First-principles data

We ran EAM (force field) on Co4 Cu2 Ni1 Pt1 (space group P2/m) (1/1 superlattice) and found that its mean atomic volume is 11.5 Å³ per atom.

When Cr1 P2 Ta1 (space group Imm2) is calculated with PBE, the mean atomic volume is 14.4 Å³ per atom.

We ran PBEsol on PdRuCo8 (space group P2/m) (1 + 1 superlattice) and found that its average nearest-neighbor distance around Ru (CN = 12) is 2.532 Å and its average nearest-neighbor distance around Pd (CN = 12) is 2.563 Å.

We ran PW91 on Ge1 Ni4 Pt1 Si2 (space group Pmm2) (1/1 superlattice) (remark: doubtful: the average over energy may be far from the value at the Fermi level itself, and can even change the other way) and found that its DOS within ~0.4 eV of EF is 0.597 states/eV per atom.

We ran PBE on anti-CdI2-type Ag₂F and found that its DOS within ~0.4 eV of EF is 0.122 states/eV per atom.

When Co1 Ge1 La2 Mn1 Si1 (space group Pmm2) (1/1 superlattice) is calculated with BLYP, the largest local magnetic moment (spin contribution) is 0.767 Bohr magnetons.

We ran HSE06@PBE on a nanosheet of Ga1 Te1 (two monolayers stacked with a 180° twist, tellurium above gallium) and found that its EA is 3.84 eV.

We ran PBE0@PBE on a nanosheet of Ge2 S5 Sb2 (180°-twisted bilayer, S-on-S stacking) and found that its calculated direct gap Eg,dir is 1.480 eV.

When LiMg (space group P-6m2) (1 + 1 superlattice) is calculated with PBE, the calculated band gap is 0.00 eV.

When a nanosheet of S1 Sb2 Se1 Te1 (parallel bilayer, Te-on-S stacking) is calculated with PBE+D3(BJ), the unit cell dimension a is 4.035 Å, the average distance from each atom to its closest neighbor is 2.854 Å, the thickness d from the bottommost to the topmost atom is 17.35 Å and the centre-to-centre interlayer spacing is 10.47 Å.

We ran rSCAN on a nanosheet of S2 Zr1 (2L, θ = 0°, S aligned over a deeper S atom) and found that its calculated direct gap Eg,dir is 1.954 eV.

When C1 Hf1 N1 Ti1 (space group P3m1) is calculated with PET-OMat-S (machine-learned potential), the bulk modulus B is 240 GPa.